## hafnium silicate (space group I4₁/amd), vacant Hf site (VHf), net spin 0 μB at charge -2 and 1 μB at charge -3
HISS results
remark: one charge is never the lowest (negative U); this method missed its lab check
transition level above valence band (-2/-3): 2.85 eV
transition level below conduction band (-2/-3): 5.36 eV

## nickel ad-atom on a free-standing GaS sheet one layer thick
r2SCAN+rVV10 with spin–orbit coupling results
remark: such values missed their lab check
transition level above valence band (+2/+1): -0.84 eV
transition level below conduction band (+2/+1): 3.65 eV
transition level relative to the vacuum level (+2/+1): -7.33 eV
transition level above valence band (+1/0): 0.29 eV
transition level below conduction band (+1/0): 2.51 eV
transition level relative to the vacuum level (+1/0): -6.20 eV

## Zn on Sn's site in free-standing monolayer SnO
dielectric-dependent range-separated hybrid r2SCAN results
remark: such values missed their lab check
transition level above valence band (0/-1): 4.14 eV
transition level below conduction band (0/-1): 1.48 eV
transition level relative to the vacuum level (0/-1): -2.91 eV

## wurtzite indium nitride, Cl interstitial defect (Clᵢ)
DD-RSH-CAM + a hydrogenic model with r2SCAN's band mass results
remark: an unsure finite-size correction; a lower state may be missing; this method missed its lab check
transition level above valence band (+1/0): 0.68 eV
transition level below conduction band (+1/0): 0.00 eV

## added zinc atom in amorphous SiO₂ of normal density made by bond switching, mean over cells' lowest sites
r2SCAN+rVV10 on r2SCAN geometries results
remark: not checked against measurements; the glass is a bond-switching model
transition level above valence band (+2/+1): 2.40 eV
transition level above valence band (+1/0): 2.49 eV

## beta-Si3N4 (space group P63/m), interstitial P
HSE06 results
remark: a lower state may be missing; the host's gap may be too narrow; this method missed its lab check
transition level above valence band (+2/+1): 1.60 eV
transition level below conduction band (+2/+1): 4.16 eV
transition level above valence band (+1/0): 2.38 eV
transition level below conduction band (+1/0): 3.39 eV
transition level above valence band (0/-1): 3.06 eV
transition level below conduction band (0/-1): 2.71 eV

## amorphous Al₂SiO₅ with one added Mg atom, mean over cells' lowest sites
PBEsol on r2SCAN geometries results
remark: not checked against measurements; a learned potential made the glass; a charge between them is left out, as it didn't stay on the guest
transition level above valence band (+2/0): 2.97 eV

## rhombohedral BaTiO3 (space group R3m), interstitial F
HSE06 results
remark: a lower state may be missing; the host's gap is unsure; this method missed its lab check
transition level above valence band (+1/-1): 2.81 eV
transition level below conduction band (+1/-1): 1.48 eV

## zinc-blende Si₀.₅Ge₀.₅ (space group F4̄3m), C-vacancy pair (CSi–VSi), an ordered alloy, net spin 1 μB at charge +1 and 0 μB at charge 0
HISS results
remark: the same atoms are lower as another defect; the spin is unsure; may be a broken-symmetry spin state; this method missed its lab check
transition level above valence band (+1/0): 0.23 eV
transition level below conduction band (+1/0): 1.12 eV

## single F adatom on a freestanding 1T-ZrSe₂ monolayer
r2SCAN+rVV10 with spin–orbit coupling results
remark: a shallow level, mostly set by the cell's size; depends on the cell's size; such values missed their lab check
transition level above valence band (0/-1): 0.15 eV
transition level below conduction band (0/-1): 0.54 eV
transition level relative to the vacuum level (0/-1): -5.68 eV

## Ge_S in a puckered GeS single layer without substrate
dielectric-dependent range-separated hybrid r2SCAN results
remark: the defect holds the carrier little better than the perfect sheet does; an unsure charge correction; such values missed their lab check
transition level above valence band (+2/+1): -0.25 eV
transition level below conduction band (+2/+1): 3.71 eV
transition level relative to the vacuum level (+2/+1): -6.39 eV

## rhombohedral YOF (space group R-3m), Zr on Y's site
HSE06 results
remark: less sure for a partly filled d or f shell; the carriers may be the host's own; a charge may not be stable; the host's gap may be too narrow; this method missed its lab check
transition level above valence band (0/-1): 5.99 eV
transition level below conduction band (0/-1): 0.64 eV